First-principles data

When a coherent, periodic (111) multilayer of perovskite-phase SrTiO3 and BaTiO3 (3:1 cation layers per repeat, no external stress) is calculated with HSE06 on r²SCAN+rVV10 geometries (remark: not checked against measurements), the ΔE vs. 0.75 SrTiO3 (perovskite) + 0.25 BaTiO3 (perovskite) is 26.7 meV per formula unit.